Calculated properties

At the r²SCAN+rVV10//rev-vdW-DF2 level, the SiH3 adsorbate on the Si/Ti-terminated Ti5Si3(0001) facet (remark: the same calculation in rev-vdW-DF2 missed its lab check; run without spin, with rev-vdW-DF2's change with spin added; the program warned about an electronic state) shows a formation energy (against SiH4(g) and H2(g)) of -2.19 eV.
According to r2SCAN, the Σ17 (530)[001] symmetric tilt grain boundary in CsCl-type NiAl (remark: not checked against measurements) has a grain boundary energy of 1.209 J/m² and an excess volume per area of 0.32 Å.
At the r2SCAN level, an In atom (bonded to 6 O; 3.84 Å from the defect) at interstitial H (charge -1; as H on metal; nearest metals Zn at 1.6 Å, Zn at 1.7 Å, In at 2.6 Å, In at 2.7 Å and In at 3.5 Å) in amorphous In-Ga-Zn-O (In:Ga:Zn = 3:1:1) (remark: not checked against measurements; a learned potential made the glass; usually not the lowest form at this charge; includes a lasting rearrangement of the glass; without the cell's charged background, about 0.2 eV higher per unit of positive charge; with the core hole its sign may differ) shows an initial-state In 1s binding-energy shift (relative to its element's mean in the defect-free film) of -0.19 eV and an initial-state In 1s binding-energy shift (relative to the same atom without the defect) of -0.10 eV.
At the r2SCAN level, a Ga atom (neighbours O at 1.83, 1.83, 1.86 and 1.89 Å; nearest metal Zn at 2.92 Å; 4.07 Å from the defect) at interstitial H (charge 0; as H on metal; nearest metals Zn at 1.8 Å, Zn at 2.7 Å, Ga at 3.0 Å, Ga at 3.3 Å and Ga at 3.3 Å) in amorphous InGaZnO4 (remark: a learned potential made the glass; this form is never the stable one in HSE06) shows a net s spin on the atom (in its PAW sphere) of 0.000 electrons, a net p spin on the atom (in its PAW sphere) of 0.003 electrons and a net d spin on the atom (in its PAW sphere) of 0.003 electrons.
According to one-shot HSE06 on r²SCAN+rVV10 orbitals and geometries, an unsupported 3-cation-layer HfO2 (101) slab cleaved from the centrosymmetric orthorhombic Pbcn phase (pristine surface, indexed using lattice parameters 4.9, 5.7 and 5.2 Å) (remark: not checked against measurements; the film left that phase as it relaxed, and what it became depends on the search; the k-mesh can miss a band edge) has an ionisation energy (mean of both faces) of 7.83 eV, an electron affinity (mean of both faces) of 2.17 eV and a computed band gap (counting any surface states) of 5.67 eV.
According to HSE06 at r²SCAN's lattice, N on O's site next to interstitial H in anatase TiO2 [I41/amd] (charge 0, Cs symmetry) has a distance H···O (to the nearest acceptor that the defect's H faces) of 2.184 Å and a bond length N-H (at the defect) of 1.024 Å.
At the ωB97M-V//ωB97X-D3(BJ) level, SF5⁻ formation by gas-phase elimination of atomic Br from SF5Br⁻ (remark: not checked against measurements) shows a dissociation energy at 0 K of 0.67 eV.
According to r²SCAN+rVV10, the band of the antisymmetric N-H stretch of weakly hydrogen-bonded NH2 bonded to Si (2 modes per cell) at the reacting site before the step N-H* + SiMe2(NMe2)2 → N-SiMe(NMe2)2* + CH4 on β-Si3N4(0001) with 6.0 NH2 and 6.0 NH per nm² (1.5 nm² cell) (remark: such values missed their lab check in r2SCAN+rVV10) has a harmonic wavenumber (intensity-weighted mean) of 3601 cm-1 and a harmonic wavenumber with D in place of H of 2654 cm-1.
According to PBEsol on HSE06 geometries, the model's 72 O atoms bonded to two Si in the amorphous SiO2 in a stack of Si(110)–SiO2 interface (remark: atoms' shifts narrowly missed their lab check; one small model of the interface) has a mean initial-state O 1s binding-energy shift (relative to the mean line inside the amorphous SiO2) of 0.01 eV, a lowest initial-state O 1s binding-energy shift (relative to the mean line inside the amorphous SiO2) of -0.23 eV and a highest initial-state O 1s binding-energy shift (relative to the mean line inside the amorphous SiO2) of 0.21 eV.
At the ωB97M-V/C-PCM//B3LYP-D4 level, neutral Si–C bond hydrolysis in Si(NH2)3–CH2SiH3 (SiCN cluster model) in water (3 additional explicit water molecules, pure water, associative mechanism) (remark: this method missed its lab check) shows a Gibbs energy of the product complex relative to the separated reactants (25 °C) of -79.9 kJ/mol.
At the r²SCAN (VASP) level, substitutional Sb on the Si site at the (5,3) triple Shockley stacking fault on the (0001) plane in hexagonal SiC [P63mc, hexagonal] (4H polytype, Zhdanov notation read towards the Si face, charge state +1) (remark: not checked against measurements; uncertain by about 0.01 eV from the potential step across the fault) shows a segregation energy (on the site nearest the fault plane, negative if bound, from the bulk's hexagonal site, from the side of the polar fault on which the guest's energy is lower) of 0.187 eV and a segregation energy (on the lowest site near the fault, negative if bound, from the bulk's hexagonal site, from the side of the polar fault on which the guest's energy is lower) of 0.117 eV.
According to r²SCAN+rVV10, (dimethylamino)trimethylsilane adsorbed on clean Cu(111) (molecularly adsorbed at 1.14 per nm²) has a deformation energy of the surface of 0.15 eV, a deformation energy of the adsorbate of 0.20 eV, an interaction energy of the deformed adsorbate and surface of -1.27 eV and a nonlocal dispersion term of the adsorption energy of -0.62 eV.